{"compound": "4H-CSi", "system": "vanadium incorporated on the silicon sublattice neighboring a hydrogen interstitial defect, 4H polytype, charge 0, spin 1, on the quasi-cubic site of Si, about Cs symmetry, nucleus: H with 1 C at 1.11 Å and 1 V at 1.74 Å, part of the defect, 1.74 Å from the atom with the most spin", "method": "DD-PBE0 on HSE06 geometries", "isotropic ¹H HFCC a_iso [MHz]": -4.76, "¹H anisotropic hyperfine constant b (A∥ = a + 2b) [MHz]": 14.5, "Voronoi atomic spin population ρ [electrons]": 0.087}
{"compound": "hexagonal La2O3", "space_group": "P-3m1", "system": "Si on La's site next to interstitial H, charge +1, spin 1/2, about C1 symmetry, nucleus: H with 1 O at 0.97 Å and 2 La at 2.79 to 2.82 Å, part of the defect, 2.79 Å from the atom with the most spin", "method": "r2SCAN on HSE06 geometries", "remark": "this charge is never the stable one; probably depends on the cell's size", "isotropic ¹H HFCC a_iso [MHz]": 0.18, "¹H anisotropic hyperfine constant b (A∥ = a + 2b) [MHz]": 0.81, "Voronoi atomic spin population ρ [electrons]": 0.002}
{"compound": "wurtzite GaN", "space_group": "P63mc", "system": "Sn on Ga's site next to interstitial H, charge +1, spin 1/2, about Cs symmetry, nucleus: H with 1 N at 1.03 Å, part of the defect, 3.57 Å from the atom with the most spin", "method": "PBEsol on HSE06 geometries", "remark": "this charge is never the stable one", "isotropic ¹H HFCC a_iso [MHz]": 122, "¹H anisotropic hyperfine constant b (A∥ = a + 2b) [MHz]": 3.42, "Voronoi atomic spin population ρ [electrons]": 0.051}